Simulation summary

When a platinum-on-nickel substitution (PtNi) (site 2 of 3) in GeNi$_3$Pd$_3$Si$_5$ (P4mm) (1/12 substitution) is calculated with rev-vdW-DF2, the density of states within about 0.4 eV of the Fermi energy is 0.310 states/eV per atom.
We ran r²SCAN-L on Co$_2$CrW (P4/mmm) and found that its density of states within about 0.4 eV of the Fermi energy is 0.903 states/eV per atom.
We ran HSE06 on Mg$_2$RhSi (P6$_3$/mmc) (remark: doubtful) and found that its density of states within about 0.4 eV of the Fermi energy is 0.168 states/eV per atom.
As measured, O3RuSr (perovskite, Pnma) has an ordered moment of 1.4 μB (for Ru, neutron diffraction). We ran BLYP on O$_3$RuSr (I4/mcm) and found that its density of states within about 0.4 eV of the Fermi energy is 0.539 states/eV per atom, its spin polarization P close to the Fermi level is -18.04 % and its maximum atom-resolved spin moment is 1.135 μ_B.
When a gold-on-tungsten substitution (AuW) in ε-CW$_2$ (1/18 substitution) is calculated with vdW-DF-C09, the density of states within about 0.4 eV of the Fermi energy is 0.479 states/eV per atom.
We ran optB88-vdW on As substituting for Ge (next to 2 Ir and 2 Ni) in La2Ni3IrGe4 (Cmm2) (1 in 12) and found that its density of states within about 0.4 eV of the Fermi energy is 0.677 states/eV per atom.
When a neutral missing carbon atom (VC) in AlC$_2$Mn$_4$Sn (P$\bar{6}$m2) (supercell size: 32 atoms) is calculated with r²SCAN+rVV10 (remark: not the ground state), the density of states within about 0.4 eV of the Fermi energy is 0.480 states/eV per atom, the spin polarization P close to the Fermi level is -37.87 %, the total spin magnetic moment of the cell is 42.4 μ_B and the maximum atom-resolved spin moment is 3.053 μ_B.
When Cu$_2$In$_3$ (P$\bar{3}$m1) is calculated with EV93, the density of states within about 0.4 eV of the Fermi energy is 0.348 states/eV per atom.
When W substituting for Hf in HfMoN2 (P-6m2) (12.5% W) is calculated with HSE06, the density of states within about 0.4 eV of the Fermi energy is 0.288 states/eV per atom.
When Al$_4$Ru$_6$TiW (Pmmm) is calculated with r²SCAN, the density of states within about 0.4 eV of the Fermi energy is 0.448 states/eV per atom.
We ran optPBE-vdW on a ruthenium-on-vanadium substitution ($\mathrm{Ru_{V}}$) (7-fold site) in S$_4$V$_5$ (I4/m) (with 10% ruthenium) and found that its density of states within about 0.4 eV of the Fermi energy is 0.684 states/eV per atom.
When an indium-on-aluminum substitution (InAl) in AlS$_3$Y$_4$ (Cmmm) (1/4 substitution) is calculated with r²SCAN, the density of states within about 0.4 eV of the Fermi energy is 0.346 states/eV per atom.